Relaxed structures from a DFT study of the asymmetric 78° grain boundary (-7 -4 5)/(-8 -1 -5) in θ-CuAl2

They can include metastable forms and reference structures, such as a clean host or a free molecule. Learned potentials proposed many of the starting structures, and made any amorphous part.

A form of the boundary (216 Al and 108 Cu atoms), relaxed in r2SCAN:
324
Lattice="9.7878 0 -0.0069 -2.9421 15.0123 -0.0035 1.7001 0.0285 31.7378" pbc="T T T"
Cu 4.918 4.703 0.141
Al 9.166 1.263 0.169
Al -0.648 4.348 0.326
Al 0.784 14.39 0.281
Al 3.702 2.487 0.422
Cu 4.987 14.05 0.441
Al 2.452 5.014 0.747
Cu 8.026 8.396 0.739
Al 6.78 3.133 0.879
Al 2.466 8.057 0.913
Cu 1.233 2.786 1.045
Al 6.803 6.178 1.018
Al 5.561 8.718 1.327
Cu 1.329 12.118 1.332
Al 5.545 11.764 1.446
Al 0.117 6.843 1.472
Cu 4.343 6.5 1.622
Al 0.139 9.878 1.623
Al -1.134 12.421 1.847
Cu 7.319 0.875 1.916
Al 1.782 0.528 2.04
Al 3.21 10.535 2.062
Cu 7.454 10.212 2.17
Al 3.187 13.629 2.194
Al 4.871 1.189 2.463
Cu 0.641 4.6 2.511
Al 6.268 14.327 2.567
Al 4.89 4.26 2.662
Al 9.19 2.391 2.783
Cu 0.732 13.956 2.781
Al 7.973 4.925 3.102
Cu 3.765 8.287 3.116
Al 2.522 3.068 3.206
Al 8.04 7.981 3.283
Cu 6.753 2.706 3.406
Al 2.55 6.06 3.41
Cu 6.824 12.037 3.601
Al 1.31 8.628 3.726
Al 5.699 6.748 3.812
Al 1.334 11.666 3.828
Al 5.658 9.784 3.93
Cu 0.089 6.387 4.021
Cu 3.05 0.821 4.203
Al 4.346 12.268 4.177
Al -1.226 13.691 4.298
Al 7.264 0.483 4.427
Al -1.04 10.482 4.362
Cu 3.173 10.076 4.655
Al 0.542 1.175 4.851
Cu 6.179 4.508 4.899
Al 4.854 2.36 5.022
Cu 6.122 13.922 5.016
Al 1.963 14.214 4.962
Al 0.551 4.116 5.063
Al 3.73 4.82 5.535
Cu -0.398 8.27 5.522
Al 3.827 7.784 5.592
Cu 2.417 2.678 5.701
Al 7.985 2.881 5.682
Al 8.049 5.97 5.719
Al 6.913 8.551 5.951
Al 6.894 11.709 6.045
Cu 2.469 11.87 6.127
Al 1.486 6.5 6.156
Al 0.006 12.454 6.266
Cu 5.657 6.334 6.409
Al 4.216 13.65 6.515
Al 3.24 0.625 6.704
Al 4.567 10.382 6.669
Al 1.811 9.249 6.752
Al -2.104 14.237 6.823
Cu 8.562 0.664 6.867
Al 6.044 1.178 7.078
Al -0.817 10.021 7.219
Al 0.761 1.999 7.549
Cu 1.914 4.311 7.474
Cu 4.104 2.852 7.618
Al 6.311 3.983 7.61
Cu 1.796 13.843 7.564
Al 9.17 4.515 7.784
Al -0.589 7.3 7.78
Cu 6.696 10.141 7.952
Al 3.996 5.724 8.102
Al 5.298 8.037 8.118
Cu -1.744 12.318 8.287
Al 3.358 12.045 8.439
Cu 7.15 6.152 8.485
Al 0.739 11.688 8.752
Al -0.382 14.344 8.814
Cu 3.833 14.632 8.825
Al 8.04 1.851 9.025
Al 1.529 6.134 9.113
Cu 3.008 8.207 9.113
Cu 4.623 10.107 9.213
Al 6.251 14.099 9.168
Al 0.729 8.987 9.336
Cu 2.431 1.825 9.382
Al 4.883 1.227 9.602
Al 7.361 8.352 9.721
Cu -1.187 10.493 9.838
Al 3.704 3.841 9.879
Cu 7.78 4.151 9.887
Al 6.397 11.539 9.984
Al 0.614 3.482 10.051
Al 9.006 6.278 10.378
Al 1.983 13.558 10.361
Cu 4.356 12.823 10.501
Cu 3.589 6.284 10.599
Al 2.774 10.491 10.59
Al 0.598 0.741 10.812
Al 6.061 5.75 10.803
Al -1.211 12.858 10.911
Al 4.834 8.43 11.034
Cu 3.04 0.059 11.055
Al 7.269 0.19 11.302
Al 6.068 2.91 11.376
Cu -0.643 8.648 11.394
Cu 8.544 2.364 11.466
Al 1.893 7.926 11.564
Al 0.485 10.851 11.706
Al 1.747 5.096 11.946
Cu 4.933 10.877 11.891
Al 2.931 2.331 12.018
Cu 4.247 4.532 12.175
Al 7.406 10.264 12.228
Al 6.188 13.171 12.17
Al 8.438 4.618 12.495
Cu 0.672 13.22 12.527
Al 7.267 7.416 12.588
Al 4.935 0.386 12.697
Al 3.139 12.533 12.739
Cu -0.024 6.785 12.758
Cu 9.103 0.497 13.031
Al 0.583 2.663 13.239
Al 4.199 6.839 13.165
Al 3.054 9.71 13.245
Al -1.163 14.853 13.264
Cu 5.498 9.072 13.393
Cu 4.855 2.723 13.646
Al 7.311 2.106 13.78
Al 6.14 4.909 13.849
Al -0.067 9.159 13.81
Al -1.195 12.045 13.847
Cu 1.256 11.391 14.024
Cu 0.57 4.993 14.221
Al 5.479 11.456 14.347
Al 3.038 4.346 14.414
Al 4.316 14.328 14.366
Al 1.867 7.178 14.464
Cu 6.768 13.665 14.551
Cu 6.101 7.271 14.837
Al 2.98 1.554 14.948
Al 1.203 13.75 14.949
Al 8.568 6.635 15.017
Cu 5.438 0.916 15.131
Al 7.38 9.475 15.088
Cu 1.837 9.549 15.442
Al 9.67 1.012 15.47
Al 8.486 3.83 15.495
Al 4.313 8.916 15.64
Cu 1.172 3.182 15.688
Al 3.133 11.752 15.671
Al 5.391 3.277 16.068
Al 4.21 6.114 16.099
Cu 7.351 11.847 16.051
Al 0.038 11.199 16.244
Cu 6.687 5.48 16.297
Al -1.146 14.017 16.269
Cu 3.086 14.113 16.609
Al 1.143 5.554 16.651
Al -0.045 8.394 16.722
Al 7.32 1.279 16.79
Al 5.543 13.475 16.792
Cu 2.423 7.758 16.903
Cu 1.756 1.364 17.188
Al 6.657 7.851 17.275
Al 5.485 10.683 17.325
Al 4.207 0.701 17.373
Al 3.045 3.573 17.392
Cu 7.953 10.036 17.518
Cu 7.267 3.638 17.715
Al 9.718 2.984 17.892
Al 8.59 5.87 17.929
Al 2.384 10.12 17.89
Al 1.213 12.923 17.959
Cu 3.668 12.306 18.094
Cu 3.025 5.957 18.346
Al 9.687 0.176 18.475
Al 5.469 5.319 18.494
Al 7.941 12.366 18.5
Al 4.325 8.19 18.574
Cu -0.58 14.532 18.708
Al 5.384 2.497 19
Cu 8.547 8.244 18.981
Al 3.589 14.643 19.042
Cu 7.851 1.809 19.212
Al 1.256 7.613 19.151
Al 0.085 10.411 19.244
Al 1.117 4.765 19.511
Al 2.335 1.858 19.569
Cu 4.276 10.497 19.564
Al 5.592 12.698 19.721
Cu 3.59 4.152 19.848
Al 6.777 9.934 19.793
Al 8.039 4.178 20.033
Al 6.63 7.103 20.175
Cu 9.166 6.381 20.345
Cu -0.02 12.665 20.273
Al 2.456 12.119 20.363
Al 1.254 14.839 20.437
Al 3.689 6.599 20.705
Cu 5.483 14.97 20.684
Al 9.735 2.171 20.828
Al 2.463 9.279 20.936
Al 7.925 14.288 20.927
Al 5.75 4.538 21.149
Cu 4.934 8.745 21.14
Cu 4.167 2.206 21.238
Al 6.54 1.471 21.378
Al -0.482 8.751 21.362
Al 7.91 11.547 21.688
Al 2.126 3.49 21.756
Cu 9.71 4.536 21.901
Cu 0.743 10.878 21.852
Al 4.82 11.188 21.86
Al 1.162 6.677 22.018
Al 3.641 13.802 22.137
Al 7.794 6.042 22.403
Cu 6.092 13.204 22.357
Cu 3.901 4.922 22.526
Al 2.272 0.93 22.571
Cu 5.515 6.822 22.626
Al 6.994 8.895 22.626
Al 0.483 13.178 22.714
Cu 4.69 0.397 22.914
Al 8.905 0.685 22.925
Al 7.785 3.341 22.987
Al 5.165 2.984 23.3
Cu 1.373 8.877 23.254
Cu 10.268 2.711 23.452
Al 3.225 6.992 23.621
Al 4.528 9.305 23.637
Cu 1.827 4.888 23.787
Al 9.112 7.729 23.959
Al -0.646 10.515 23.955
Al 2.213 11.046 24.129
Cu 4.42 12.177 24.121
Cu 6.728 1.187 24.175
Al 7.762 13.03 24.19
Cu 6.609 10.718 24.265
Al 9.34 5.008 24.52
Al 2.479 13.851 24.661
Al 10.627 0.792 24.916
Cu -0.039 14.365 24.872
Al 6.712 5.78 24.987
Al 5.284 14.404 25.035
Al 3.956 4.647 25.07
Al 4.308 1.38 25.224
Cu 2.866 8.695 25.33
Al 8.518 2.575 25.473
Cu 6.054 3.159 25.612
Al 7.037 8.529 25.583
Al 1.63 3.32 25.694
Al 1.61 6.479 25.788
Al 0.474 9.059 26.021
Cu 6.107 12.351 26.038
Al 4.697 7.245 26.147
Al 0.539 12.148 26.057
Cu 8.921 6.759 26.217
Al 4.794 10.209 26.204
Cu 2.402 1.107 26.723
Al 7.973 10.913 26.676
Al 3.669 12.669 26.717
Al 6.56 0.816 26.777
Cu 2.344 10.521 26.84
Al 7.981 13.854 26.888
Cu 5.35 4.953 27.084
Al 1.26 14.546 27.312
Al 9.75 1.338 27.441
Al 9.564 4.547 27.377
Cu 5.473 14.208 27.536
Al 4.177 2.761 27.562
Cu 8.434 8.642 27.718
Al 2.866 5.245 27.809
Al 7.189 3.363 27.912
Al 2.824 8.281 27.927
Al 7.214 6.401 28.013
Cu 1.7 2.992 28.138
Al 5.974 8.969 28.329
Cu 1.771 12.323 28.333
Al 0.483 7.048 28.456
Al 6.001 11.961 28.533
Cu 4.758 6.742 28.623
Al 0.55 10.104 28.637
Cu 7.791 1.073 28.958
Al -0.667 12.638 28.956
Al 3.634 10.769 29.077
Al 2.256 0.702 29.172
Cu 7.882 10.429 29.228
Al 3.652 13.84 29.276
Al 5.337 1.4 29.545
Cu 1.07 4.817 29.569
Al 5.314 4.494 29.677
Al 6.741 14.501 29.699
Cu 1.204 14.154 29.823
Al 9.657 2.608 29.892
Al 8.384 5.151 30.116
Cu 4.18 8.529 30.117
Al 2.978 3.265 30.293
Al 8.406 8.186 30.267
Cu 7.195 2.911 30.407
Al 2.963 6.311 30.412
Al 1.721 8.851 30.721
Cu 7.291 12.243 30.694
Al 6.058 6.972 30.826
Al 1.744 11.896 30.86
Cu 0.498 6.633 31
Al 6.071 10.015 30.993
Cu 3.536 0.979 31.298
Al 4.822 12.542 31.317
Al 9.171 10.681 31.413
Al 7.739 0.639 31.458
Cu 3.605 10.326 31.598
Al -0.643 13.766 31.57

A form of the boundary (216 Al and 108 Cu atoms), relaxed in r2SCAN:
324
Lattice="9.7878 0 -0.0082 -2.9421 15.0123 -0.0098 1.6735 0.1352 31.8191" pbc="T T T"
Cu 4.917 4.71 0.138
Al 9.164 1.265 0.158
Al -0.646 4.352 0.315
Al 0.783 14.384 0.275
Al 3.698 2.498 0.405
Cu 4.99 14.042 0.447
Al 2.447 5.023 0.741
Cu 8.023 8.397 0.746
Al 6.783 3.136 0.868
Al 2.461 8.052 0.916
Cu 1.229 2.793 1.032
Al 6.801 6.183 1.014
Al 5.56 8.72 1.344
Cu 1.331 12.105 1.339
Al 0.111 6.845 1.471
Al 5.55 11.759 1.464
Cu 4.341 6.501 1.625
Al 0.139 9.87 1.631
Cu 7.332 0.873 1.907
Al -1.134 12.418 1.866
Al 1.765 0.524 2.02
Al 3.209 10.528 2.074
Cu 7.455 10.212 2.19
Al 3.197 13.617 2.203
Al 4.889 1.187 2.421
Cu 0.638 4.6 2.51
Al 6.267 14.32 2.581
Al 4.894 4.26 2.656
Al 9.204 2.38 2.782
Cu 0.731 13.945 2.764
Al 7.965 4.92 3.098
Cu 3.756 8.282 3.123
Al 2.525 3.088 3.195
Al 8.015 7.98 3.294
Cu 6.765 2.706 3.387
Al 2.555 6.046 3.423
Cu 6.829 12.032 3.632
Al 1.304 8.624 3.74
Al 5.683 6.741 3.83
Al 1.333 11.652 3.838
Cu 0.066 6.387 4.011
Al 5.661 9.765 3.962
Cu 3.066 0.845 4.119
Al 4.348 12.257 4.204
Al -1.218 13.719 4.322
Al 7.279 0.491 4.424
Al -1.048 10.477 4.387
Cu 3.176 10.064 4.677
Al 0.535 1.176 4.888
Cu 6.163 4.497 4.896
Al 2.006 14.188 4.911
Al 4.865 2.348 4.991
Cu 6.118 13.92 5.03
Al 0.547 4.11 5.054
Cu -0.426 8.273 5.521
Al 3.733 4.864 5.626
Al 3.822 7.775 5.612
Cu 2.435 2.655 5.709
Al 7.961 2.882 5.68
Al 8.031 5.975 5.721
Al 6.872 8.521 6.031
Al 1.462 6.526 6.1
Al 6.867 11.688 6.081
Cu 2.484 11.874 6.14
Al 0.003 12.446 6.279
Cu 5.652 6.331 6.413
Al 3.148 0.434 6.509
Al 4.213 13.677 6.533
Al 4.537 10.316 6.724
Al 1.791 9.229 6.786
Cu 8.554 0.704 6.902
Al -2.17 14.208 6.866
Al 6.005 1.18 7.103
Al -0.845 10.022 7.244
Cu 1.827 4.355 7.401
Al 0.845 1.934 7.643
Al 6.289 4.025 7.586
Cu 1.78 13.86 7.569
Al 3.889 2.839 7.714
Al 9.141 4.487 7.793
Al -0.566 7.3 7.772
Cu 6.667 10.112 7.99
Cu 4.121 5.469 8.188
Al 5.162 7.844 8.259
Cu -1.758 12.336 8.325
Cu 7.175 6.156 8.481
Al 3.357 12.059 8.456
Al 0.71 11.72 8.781
Al -0.395 14.435 8.822
Cu 3.817 14.648 8.85
Al 1.652 6.223 8.999
Al 7.997 1.882 9.065
Cu 2.935 8.349 9.205
Cu 4.614 10.096 9.234
Al 6.238 14.124 9.221
Al 0.663 9.017 9.367
Cu 2.435 1.859 9.566
Al 7.36 8.354 9.705
Al 4.909 1.231 9.757
Cu 7.78 4.193 9.924
Cu -1.223 10.526 9.879
Al 3.297 4.071 9.994
Al 6.361 11.554 10.002
Al 0.546 3.523 10.115
Al 9.091 6.312 10.352
Al 1.959 13.552 10.391
Cu 4.337 12.854 10.535
Cu 3.582 6.419 10.631
Al 2.762 10.567 10.625
Al 6.023 5.798 10.761
Al 0.573 0.761 10.88
Al -1.231 12.896 10.921
Cu 3.029 0.065 11.114
Al 4.839 8.504 11.098
Al 7.261 0.22 11.339
Al 6.055 2.994 11.41
Cu -0.683 8.684 11.423
Cu 8.524 2.398 11.516
Al 1.856 8.005 11.601
Al 0.462 10.886 11.742
Cu 4.92 10.927 11.942
Al 1.728 5.193 12.008
Al 2.938 2.361 12.095
Cu 4.235 4.603 12.195
Al 6.178 13.206 12.205
Al 7.386 10.304 12.265
Al 8.427 4.67 12.511
Al 7.236 7.439 12.6
Cu 0.648 13.249 12.575
Al 4.93 0.418 12.743
Cu -0.047 6.832 12.784
Al 3.121 12.577 12.783
Cu 9.089 0.535 13.08
Al 4.178 6.898 13.2
Al 0.573 2.706 13.282
Al 3.035 9.762 13.293
Al -1.179 14.884 13.323
Cu 5.484 9.121 13.442
Cu 4.848 2.78 13.678
Al 7.297 2.155 13.817
Al -0.083 9.2 13.844
Al 6.125 4.962 13.878
Al -1.216 12.081 13.89
Cu 1.236 11.431 14.067
Cu 0.552 5.044 14.262
Al 3.026 4.4 14.446
Al 5.456 11.501 14.397
Al 4.299 14.372 14.41
Al 1.85 7.23 14.503
Cu 6.748 13.704 14.594
Cu 6.088 7.316 14.871
Al 2.969 1.607 14.985
Al 1.187 13.791 14.996
Al 8.554 6.686 15.05
Al 7.364 9.519 15.132
Cu 5.422 0.964 15.168
Al 9.659 1.059 15.511
Al 8.473 3.874 15.529
Cu 1.813 9.595 15.492
Cu 1.161 3.232 15.726
Al 4.296 8.963 15.684
Al 3.109 11.793 15.72
Al 5.384 3.328 16.1
Al 4.197 6.159 16.137
Cu 7.331 11.889 16.094
Cu 6.68 5.526 16.329
Al 0.019 11.248 16.291
Al -1.166 14.062 16.309
Al 1.129 5.602 16.689
Cu 3.07 14.158 16.652
Al 7.306 1.331 16.824
Al -0.061 8.435 16.771
Al 5.523 13.514 16.835
Cu 2.405 7.805 16.949
Cu 1.745 1.418 17.226
Al 6.643 7.891 17.318
Al 4.194 0.749 17.411
Al 3.037 3.621 17.424
Al 5.466 10.722 17.375
Cu 7.941 10.078 17.559
Cu 7.257 3.69 17.754
Al 9.709 3.04 17.93
Al 2.367 10.159 17.942
Al 8.576 5.922 17.976
Al 1.196 12.967 18.004
Cu 3.645 12.341 18.142
Cu 3.009 6 18.379
Al 9.671 0.238 18.498
Al 5.457 5.36 18.528
Al 7.919 12.416 18.538
Al 4.314 8.223 18.62
Cu -0.596 14.586 18.741
Al 5.372 2.545 19.038
Cu 8.54 8.289 19.036
Al 3.563 14.703 19.078
Cu 7.845 1.873 19.246
Al 1.257 7.683 19.221
Al 0.066 10.451 19.31
Al 2.314 1.916 19.616
Al 1.107 4.817 19.556
Cu 4.257 10.518 19.626
Al 5.554 12.76 19.726
Al 6.765 9.929 19.813
Cu 3.573 4.195 19.879
Al 8.031 4.235 20.078
Al 6.636 7.116 20.22
Cu -0.032 12.723 20.304
Cu 9.175 6.437 20.398
Al 2.437 12.128 20.41
Al 1.232 14.901 20.482
Al 3.654 6.618 20.723
Cu 5.463 15.057 20.707
Al 9.724 2.226 20.899
Al 7.919 14.361 20.941
Al 2.469 9.323 21.06
Al 5.731 4.554 21.195
Cu 4.911 8.702 21.19
Cu 4.155 2.268 21.285
Al 6.534 1.569 21.43
Al 9.189 8.809 21.461
Al 7.947 11.598 21.705
Al 2.132 3.567 21.818
Al 5.196 11.051 21.827
Cu 9.715 4.595 21.942
Cu 0.712 10.928 21.896
Al 1.133 6.768 22.116
Al 3.583 13.89 22.063
Cu 6.058 13.262 22.254
Al 7.83 6.104 22.453
Al 2.255 0.997 22.6
Cu 3.879 5.025 22.587
Cu 5.557 6.772 22.616
Al 6.84 8.899 22.822
Al 0.496 13.239 22.755
Cu 4.676 0.474 22.97
Al 8.888 0.687 22.999
Al 7.783 3.401 23.04
Cu 1.317 8.965 23.339
Al 5.135 3.062 23.364
Cu 10.25 2.785 23.495
Al 3.33 7.277 23.562
Cu 4.371 9.652 23.633
Cu 1.825 5.009 23.831
Al 9.058 7.822 24.049
Al -0.649 10.634 24.028
Al 4.604 12.283 24.106
Al 2.204 11.096 24.235
Al 7.647 13.187 24.178
Cu 6.713 1.262 24.252
Cu 6.666 10.766 24.419
Al 9.337 5.099 24.577
Al 2.488 13.941 24.717
Cu -0.061 14.418 24.918
Al 10.663 0.914 24.955
Al 6.702 5.892 25.035
Al 3.955 4.806 25.096
Al 4.28 1.444 25.288
Al 5.345 14.687 25.312
Cu 2.841 8.79 25.408
Al 8.49 2.675 25.541
Cu 6.009 3.247 25.681
Al 1.625 3.433 25.739
Al 7.03 8.596 25.72
Al 1.621 6.601 25.789
Al 0.462 9.147 26.099
Al 0.532 12.24 26.141
Cu 6.058 12.467 26.111
Al 4.67 7.347 26.209
Al 4.759 10.258 26.194
Cu 8.919 6.848 26.3
Cu 2.375 1.202 26.79
Al 7.946 11.011 26.767
Al 3.628 12.774 26.83
Al 6.487 0.934 26.91
Cu 2.33 10.625 26.924
Al 7.957 13.945 26.932
Cu 5.317 5.058 27.143
Al 9.541 4.644 27.433
Al 1.214 14.63 27.396
Al 9.711 1.403 27.499
Al 4.145 2.865 27.616
Cu 5.427 14.276 27.702
Cu 8.427 8.734 27.81
Al 2.831 5.356 27.858
Al 7.16 3.469 27.982
Al 2.81 8.38 27.99
Al 7.189 6.497 28.081
Cu 1.663 3.089 28.188
Al 5.938 9.076 28.398
Cu 1.728 12.415 28.433
Al 0.478 7.142 28.526
Al 5.968 12.034 28.626
Cu 4.737 6.839 28.698
Al 0.527 10.202 28.723
Al -0.711 12.741 29.038
Cu 7.762 1.176 29.057
Al 2.226 0.802 29.24
Al 3.599 10.861 29.165
Cu 7.854 10.521 29.311
Al 3.604 13.934 29.4
Al 5.296 1.505 29.618
Cu 1.038 4.909 29.631
Al 5.283 4.593 29.747
Al 6.728 14.597 29.801
Cu 1.16 14.248 29.913
Al 9.626 2.703 29.954
Al 8.354 5.252 30.189
Cu 4.152 8.62 30.196
Al 8.382 8.277 30.35
Al 2.943 3.363 30.356
Cu 7.161 3.017 30.481
Al 2.933 6.402 30.477
Al 1.691 8.938 30.807
Cu 7.263 12.328 30.789
Al 6.031 7.069 30.905
Al 1.709 11.985 30.953
Cu 0.47 6.724 31.075
Al 6.046 10.098 31.079
Cu 3.502 1.08 31.373
Al 4.795 12.623 31.415
Al 7.71 0.737 31.545
Al 9.138 10.769 31.506
Cu 3.575 10.411 31.682
Al -0.671 13.856 31.663
